## RbSr(CO3)F in P-6m2
HSE06 hybrid DFT results
theoretical energy band gap: 5.96 eV